At the PBEsol level, orthorhombic YMgCo$_{2}$ [No. 51] shows a modulus of rigidity of 41 GPa and a modulus of elasticity in tension of 105 GPa.
At the r²SCAN level, La8Be7AlGe4Si4 [P63mc] shows a modulus of rigidity of 67.6 GPa and a modulus of elasticity in tension of 159 GPa.
According to r2SCAN+rVV10, SiB2CS2 [P3m1] has a modulus of rigidity of 56 GPa and a modulus of elasticity in tension of 135 GPa.
According to r²SCAN, Cu6ThO8 [Fm-3m] has a modulus of rigidity of 41 GPa and a modulus of elasticity in tension of 111 GPa.
At the r2SCAN+U level, hexagonal iron(III) fluoride (FeF$_{3}$) [No. 176] shows a modulus of rigidity of 16 GPa and a modulus of elasticity in tension of 37 GPa.
According to r2SCAN+U, Ti2RuO6 [Cmmm] has a modulus of rigidity of 107 GPa and a modulus of elasticity in tension of 279 GPa.
At the r²SCAN level, monoclinic Rh$_{3}$Te$_{8}$ [No. 10] shows a modulus of rigidity of 36 GPa and a modulus of elasticity in tension of 90 GPa.
According to r2SCAN+U, triclinic Cu$_{2}$FeRh$_{3}$O$_{7}$ [No. 2] has a modulus of rigidity of 44 GPa and a modulus of elasticity in tension of 118 GPa.
According to r²SCAN, tetragonal Ti$_{10}$RhSb$_{5}$ [No. 97] has a modulus of rigidity of 62.8 GPa and a modulus of elasticity in tension of 163 GPa.
At the r2SCAN+rVV10 level, monoclinic SbO(AsO$_{4}$) [No. 15] shows a modulus of rigidity of 44 GPa and a modulus of elasticity in tension of 112 GPa.
At the r2SCAN+U level, CuSiF6 [P-1] shows a modulus of rigidity of 26 GPa and a modulus of elasticity in tension of 65 GPa.
At the r²SCAN level, rhombohedral Mg$_{4}$Sc$_{3}$Ti$_{5}$S$_{16}$ [No. 166] shows a modulus of rigidity of 29 GPa and a modulus of elasticity in tension of 78 GPa.